Simulation summary

Cr3Rb3TeS5 (Cm, #8) by DFT-HSE06 -> calculated energy band gap 2.08 eV
PtAgNaH6 (P312, #149) by r2SCAN+rVV10 -> ΔH_f -0.13 eV atom⁻¹
Cr2MoVN4 (P3m1), +2.4% biaxial strain in the (0001) plane, other dimensions held by r2SCAN+rVV10 -> density of electronic states g(E) within roughly 0.2 eV on either side of the Fermi level 0.550 states/eV per atom, strain energy 24.12 meV/atom, mean in-plane stress (negative in compression) 17.65 GPa
NiTaHfSi3 (Amm2, #38) by vdW-DF3-opt2 -> atomic volume 15.2 Å3/atom